With MACE-MPA-0 (machine-learned potential), we obtain for SnCdSSe (space group R3m) a lowest optical-branch frequency at the BZ center (negative for an imaginary mode) of 62.81 cm⁻¹.